Calculated properties

compound, space group, case, method, remark, ionisation energy [eV]
CuO4S(101) slab, "P-42c, no. 112", 7.9 Å thin film, HSEsol, doubtful: this k-mesh is coarse for a metal, 9.2
2H-AgAlO2(10-10) slab, -, 5.0 Å thin film, PBEsol, -, 5.1